First-principles data

HSE06 on r²SCAN geometries gives an In atom (bonded to 6 O; 2.71 Å from the defect) at interstitial H (charge +1; as a hydroxyl; nearest metals In at 2.6 Å, In at 2.7 Å, In at 2.7 Å, Zn at 2.8 Å and In at 2.9 Å) in a-In-Zn-O (cation ratio In:Zn = 2:1) (remark: such values missed their lab check, which had only other elements; a learned potential made the glass; includes a lasting rearrangement of the glass) a ¹¹⁵In C_Q of 105 MHz.
r²SCAN predicts that an In atom (bonded to 5 O; 3.19 Å from the defect) at an O vacancy with one H 4.1 Å away (charge -1; as H on metal; the missing O was bonded to 1 In and 2 Ga; the metals nearest to the vacant site are In at 1.6 Å, In at 1.6 Å, In at 2.9 Å, In at 3.2 Å and Ga at 3.5 Å) in a-In-Ga-O (cation ratio In:Ga = 2:1) (remark: such values missed their lab check, which had only other elements; a learned potential made the glass; metals trap two of the electrons, and in HSE06 such forms are almost never as stable as charge +1) has a ¹¹⁵In C_Q of 194 MHz and an asymmetry parameter of the nuclear quadrupole interaction of 0.76.
LAK on r²SCAN geometries predicts that an In atom (bonded to 6 O; to 5 O without the defect; 2.67 Å from the defect) at interstitial H (charge +1; as a hydroxyl; nearest metals Ga at 2.7 Å, In at 2.7 Å, In at 2.8 Å, In at 2.9 Å and In at 3.0 Å) in amorphous In-Ga-Zn oxide (In:Ga:Zn = 4:1:1) (remark: such values missed their lab check, which had only other elements; a learned potential made the glass; includes a lasting rearrangement of the glass) has a ¹¹⁵In C_Q of 235 MHz.
HSE06 on r²SCAN geometries predicts that an In atom (bonded to 5 O; 2.57 Å from the defect) at an O vacancy (charge +2; the missing O was bonded to 2 In and 1 Zn; nearest metals Zn at 1.7 Å, In at 2.5 Å, In at 2.6 Å, In at 3.4 Å and In at 3.5 Å) in amorphous In-Ga-Zn oxide (In:Ga:Zn = 10:1:1) (remark: such values missed their lab check, which had only other elements; a learned potential made the glass) has a ¹¹⁵In C_Q of 222 MHz.
LAK on r²SCAN geometries gives an In atom (bonded to 5 O; 2.92 Å from the defect) at interstitial H (charge -1; as a hydroxyl; nearest metals Zn at 2.5 Å, Ga at 2.7 Å, Zn at 2.7 Å, In at 2.9 Å and In at 2.9 Å) in amorphous In-Ga-Zn-O (In:Ga:Zn = 2:1:3) (remark: such values missed their lab check, which had only other elements; a learned potential made the glass; it may ionize in a larger cell; metals trap two of the electrons, and in HSE06 such forms are almost never as stable as charge +1; includes a lasting rearrangement of the glass) a ¹¹⁵In C_Q of 308 MHz.
r²SCAN gives an In atom (bonded to 5 O at 2.09 to 2.23 Å) in a-In-Ga-O (cation ratio In:Ga = 3:1) (no defects, quench #6) (remark: such values missed their lab check, which had only other elements; a learned potential made the glass) a ¹¹⁵In C_Q of 171 MHz and an asymmetry parameter of the nuclear quadrupole interaction of 0.68.
HSE06 on r²SCAN geometries predicts that an In atom (bonded to 5 O at 2.02 to 2.38 Å) in amorphous In-Ga-Zn-O (In:Ga:Zn = 3:2:1) (no defects, quench #7) (remark: such values missed their lab check, which had only other elements; a learned potential made the glass) has a ¹¹⁵In C_Q of 225 MHz.
LAK on r²SCAN geometries predicts that an In atom (with a share of the trapped electrons; neighbours O at 2.10, 2.11 and 2.13 Å; nearest metal In at 2.76 Å; 1.49 Å from the defect) at an O vacancy with one H 3.4 Å away (charge -1; as H on metal; the missing O was bonded to 3 In and 1 Ga; the metals nearest to the vacant site are In at 1.5 Å, In at 2.0 Å, Ga at 2.2 Å, In at 3.3 Å and Ga at 3.6 Å) in a-In-Ga-O (cation ratio In:Ga = 1:1) (remark: such values missed their lab check, which had only other elements; a learned potential made the glass; metals trap two of the electrons, and in HSE06 such forms are almost never as stable as charge +1) has a ¹¹⁵In C_Q of -249 MHz and an asymmetry parameter of the nuclear quadrupole interaction of 0.72.